DFT results

We ran PBEsol0 on GaBAs2 (No. 115) (+2% biaxial (001) strain at constant perpendicular cell length) and found that its calculated lowest direct bandgap is 1.917 eV.
We ran vdW-DF-cx on ordered In0.5Al0.5Sb (No. 115) and found that its calculated lowest direct bandgap is 0.429 eV.
When SrAs2O6 (P-31m) is calculated with DFT-LDA, the calculated lowest direct bandgap is 3.709 eV.
Measurements on unstrained C (diamond, Fd-3m) find a smallest direct gap of 7.3 eV. We ran PBE0 on C (carbon) (No. 227) (+1.6% (001) biaxial strain) and found that its calculated lowest direct bandgap is 7.310 eV.
Experimentally, InP (F-43m) has a band gap of 1.35 eV (cubic (-43m)). When zinc-blende indium phosphide is calculated with vdW-DF-C09, the calculated lowest direct bandgap is 0.508 eV.
When ordered Ge0.5Si0.5C (No. 115) is calculated with HSE06@PBE, the calculated lowest direct bandgap is 2.652 eV.
When Ba2GeO4 (barium orthogermanate) (No. 139) is calculated with HSE06@PBE, the calculated lowest direct bandgap is 4.441 eV.
We ran PW91 on calcite (calcium carbonate) (+1.6% (0001) biaxial strain) and found that its calculated lowest direct bandgap is 5.022 eV.
In the lab, unstrained GaN (P63mc) shows a band gap of 3.3 eV (298 K). We ran GW (G0W0 from PBE) on alpha-gallium nitride (-2% [0001] uniaxial strain) and found that its calculated lowest direct bandgap is 3.170 eV.
When PtS (tetragonal, B17, P42/mmc) is measured, the band gap is 0.64 eV (polycrystal, thermal gap, p-type). We ran GW (G0W0 from PBE) on PtS (platinum(II) sulfide) (No. 131) (+3% [001] uniaxial strain, lateral dimensions fixed) (remark: doubtful: the gap is so narrow that the bands may be crossed or inverted) and found that its calculated lowest direct bandgap is 0.940 eV.
When B2AsSb (P-4m2) (+1% biaxial strain in the (100) plane) is calculated with HSE06@PBE, the calculated lowest direct bandgap is 1.386 eV.
When MgZnSe2 (P3m1) is calculated with GW (G0W0 from PBE), the calculated lowest direct bandgap is 2.895 eV.